Simulation summary

| Crystal | Space group | System | Functional | Remark | Result |
|---|---|---|---|---|---|
| RaSrSTe | R3m, no. 160 | +3% uniaxial strain along [0001] | B3LYP | - | calculated lowest direct bandgap 3.350 eV |
| K2ZnSe2 | Ibam, no. 72 | - | LDA | - | atomic volume 27.3 Å³/atom |
| YScAl2N4 | C2/m, no. 12 | - | MACE-MPA-0 (machine-learned potential) | without LO-TO splitting | top zone-centre optical mode 653 1/cm |
| SrCa3Pt6Cu2 | R3m | - | r2SCAN+SOC | doubtful: it includes the strain energy of another functional's geometry | formation energy -0.83 eV/atom |
| Ca2ThS4 | Cmmm | - | PBEsol | - | min. optical phonon freq. at Γ (imag. as negative) 58.74 1/cm; ⟨ε∞⟩ 5.086; direction-averaged n(0) 2.255 |
| In2Ga3P3Te2Se | Pmm2, no. 25 | - | PBEsol | - | polycrystalline shear wave velocity 2.367 km s⁻¹; Debye temperature (elastic) 267.2 K |
| Ca6SnO8 | Fm-3m, no. 225 | on the lattice of Cd6SnO8 | LC-ωPBE | - | calculated lowest direct bandgap 10.52 eV |
| ordered Cs0.5Rb2.5AuBr2 | C2/m, no. 12 | - | r2SCAN | - | mean separation ⟨d⟩ between rubidium and its 6 closest neighbors 3.487 angstrom; mean separation ⟨d⟩ between cesium and its 6 closest neighbors 3.577 angstrom |